DFT results

compound	method	remark	result
P-3m1 SrMg2Sb2(0001) on F-43m GaAs(111)B	r2SCAN+rVV10	-	work of separation 1.19 J/m²; shortest distance across 2.59 Å; interface dipole -1.61 eV
cubic Cu(100) on a rhombohedral Ba3W2O9(01-12) substrate	r2SCAN+rVV10	-	shortest distance across 2.00 Å; interface dipole 1.22 eV
P-3m1 MgCl2(0001) on Fdd2 PdF4(100)	r2SCAN+rVV10	-	work of separation 0.134 J/m²; shortest distance across 2.80 Å; interface dipole -1.70 eV
bilayer TaNi2S2	r2SCAN+rVV10	this method failed a lab check: work of separation	work of separation 0.383 J/m²
Mo(110)/X1 oxyorthosilicate-structured La2SiO5(100)	r2SCAN+rVV10	this method failed a lab check: a work of adhesion's change between two substrates	work of separation 1.37 J/m²; work of adhesion (at most twice the metal's surface energy) 1.37 J/m²; contact angle 126 degrees
cubic MgAl2O4(110) on a tetragonal InGaAs2(112) [zincblende (110)] substrate	r2SCAN+rVV10	-	work of separation 1.14 J/m²; shortest distance across 1.94 Å; interface dipole -0.303 eV
Fm-3m Cu(100) on P21 HfZrO4(001) [ferroelectric hafnia (100)]	r2SCAN+rVV10 with HSE06 band edges	this method failed a lab check: a barrier's change between two metals on one substrate	electron barrier 1.34 eV; hole barrier 4.38 eV
cubic Au(100) on a rhombohedral Y6WO12(11-20) substrate, fit 2	r2SCAN+rVV10	-	shortest distance across 2.16 Å; interface dipole 1.94 eV